With r²SCAN, we obtain for orthorhombic Ni2Si (No. 62) a magnetic moment of 0.00 μB per atom.